When manganese on the gallium site next to oxygen on the nitrogen site in GaN (charge +1, spin 2, about Cs symmetry, nucleus: N with 1 Mn at 1.93 Å and 3 Ga at 1.97 to 1.98 Å, 1.93 Å from the atom with the most spin) is calculated with HSE06, the isotropic hyperfine parameter A_iso of ¹⁴N is -3.33 MHz, the nitrogen-14 anisotropic hyperfine parameter (A∥ − a)/2 is -1.70 MHz, the ¹⁴N NQCC is 1.05 MHz, the η is 0.02, the integrated spin magnetization in the atom's Voronoi volume is -0.081 electrons and the s-orbital spin population in the atom's PAW sphere is -0.007 electrons.